First-principles data

r2SCAN run on Rh2ScSi2 (space group I4/mmm) finished: ρλ product along [001] = 10.60 10⁻¹⁶ Ω m²
r2SCAN run on AuGa3Sr2 (space group P-6m2) finished: ρλ product along [001] = 14.54 10⁻¹⁶ Ω m²
r2SCAN run on CuOSc2Zr (space group P4/mmm) finished: ρλ product along [001] = 11.53 10⁻¹⁶ Ω m²
r2SCAN run on TiVC (space group P4/nmm), on the lattice of TiVN finished: ρλ product along [001] = 10.30 10⁻¹⁶ Ω m²
r2SCAN run on Cu2GaGeLa (space group I4mm), on the lattice of LaRh2GaGe finished: ρλ product along [001] = 11.57 10⁻¹⁶ Ω m²
r2SCAN run on Mg5Pd (space group P-62m) finished: ρλ product along [001] = 11.03 10⁻¹⁶ Ω m²
r2SCAN run on ordered BaZn0.5Cd0.5 (space group P4/mmm) finished: ρλ product along [001] = 15.16 10⁻¹⁶ Ω m²
r2SCAN run on Au2Ga2MgSr (space group P-3m1) finished: ρλ product along [001] = 64.98 10⁻¹⁶ Ω m²
r2SCAN run on Al4CuSi (space group R-3m) finished: ρλ product along [001] = 21.32 10⁻¹⁶ Ω m²
r2SCAN run on N3Ti2Y (space group P-3m1), on the lattice of YZr2N3 finished: ρλ product along [001] = 32.12 10⁻¹⁶ Ω m²
r2SCAN run on Cu2GeLaSi (space group I4mm) finished: ρλ product along [001] = 13.62 10⁻¹⁶ Ω m²
r2SCAN run on CuHfNi2 (space group I-4m2) finished: ρλ product along [001] = 24.30 10⁻¹⁶ Ω m²
r2SCAN run on InIrY2 (space group P4/mmm) finished: ρλ product along [001] = 24.09 10⁻¹⁶ Ω m²
PBEsol run on AlB2-type B2Ta (space group P6/mmm) finished: ρλ product along [001] = 5.515 10⁻¹⁶ Ω m²
r2SCAN run on ordered Mg0.5Cd0.5 (space group P4/mmm), on the lattice of PdCd finished: ρλ product along [001] = 7.856 10⁻¹⁶ Ω m²
PBEsol run on Y2Pt3Si (space group R-3m), on the lattice of Y2Rh3Si finished: ρλ product along [001] = 8.610 10⁻¹⁶ Ω m²
r2SCAN run on CuIn3La (space group I4mm) finished: ρλ product along [001] = 22.73 10⁻¹⁶ Ω m²
r2SCAN run on AlB2-type B2Zr finished: ρλ product along [001] = 23.97 10⁻¹⁶ Ω m²
PBEsol run on CdTi (space group P-6m2) (remark: doubtful: two programs disagree under PBEsol) finished: ρλ product along [001] = 162.7 10⁻¹⁶ Ω m²
r2SCAN run on Nb3Zn2 (space group I4/mmm) finished: ρλ product along [001] = 12.82 10⁻¹⁶ Ω m²
r2SCAN run on MgHfZn (space group P4/nmm) finished: ρλ product along [001] = 20.19 10⁻¹⁶ Ω m²
r2SCAN run on C3TaVW (space group R3) finished: ρλ product along [001] = 10.91 10⁻¹⁶ Ω m²
PBEsol run on B2Co2La (space group I4/mmm) finished: ρλ product along [001] = 10.78 10⁻¹⁶ Ω m²
LDA run on Ca2LiNSr (space group P4/mmm) finished: ρλ product along [001] = 16.90 10⁻¹⁶ Ω m²
r2SCAN run on Au2PtIn (space group I4/mmm) (remark: doubtful) finished: ρλ product along [001] = 9.256 10⁻¹⁶ Ω m²
r²SCAN+D3(BJ) run on NSnTi2 (space group R3m) (remark: doubtful) finished: ρλ product along [001] = 30.14 10⁻¹⁶ Ω m²
r2SCAN run on Au2BaGa2 (space group I4/mmm) finished: ρλ product along [001] = 22.57 10⁻¹⁶ Ω m²
PBEsol run on CaCuSn (space group P4/nmm) finished: ρλ product along [001] = 51.90 10⁻¹⁶ Ω m²
PBEsol run on LuSnTi (space group P4/nmm) finished: ρλ product along [001] = 45.85 10⁻¹⁶ Ω m²
PBEsol run on Ti2Y (space group R-3m), on the lattice of YSc2 finished: ρλ product along [001] = 24.70 10⁻¹⁶ Ω m²
PBEsol run on SeZr (space group P63/mmc) finished: ρλ product along [001] = 22.33 10⁻¹⁶ Ω m²
r2SCAN run on AgMgZr4 (space group P4/mmm), on the lattice of MgZr4Cu finished: ρλ product along [001] = 23.72 10⁻¹⁶ Ω m²